First-principles data

* FeAg2SiS4 (Pc): r²SCAN net spin moment 0.00 Bohr magnetons per atom
* SnCrGeO6 (P4_2nm): r²SCAN+U net spin moment 0.22 Bohr magnetons per atom
* lithium ozonide (Imm2): r²SCAN net spin moment 0.00 Bohr magnetons per atom
* Mn2SiP4O14 (C2/c): r²SCAN+U net spin moment 0.00 Bohr magnetons per atom
* plutonium trifluoride (P6_3/mmc): r²SCAN net spin moment 1.25 Bohr magnetons per atom
* Ag2P3O9 (P6_3/mcm): r²SCAN net spin moment 0.07 Bohr magnetons per atom
* MgGaVO4 (Imma): r²SCAN+U net spin moment 0.00 Bohr magnetons per atom
* Cu3LaO4 (Pm-3n): r²SCAN net spin moment 0.00 Bohr magnetons per atom
* AlNiAgF6 (P-31c): r²SCAN+U net spin moment 0.22 Bohr magnetons per atom
* ZnTi2O (Cmcm): r²SCAN net spin moment 0.00 Bohr magnetons per atom
* TiCr3Cu2S8 (R-3m): r²SCAN net spin moment 0.58 Bohr magnetons per atom
* cesium cobalt trichloride (P6_3/mmc): r²SCAN+U+rVV10 net spin moment 0.00 Bohr magnetons per atom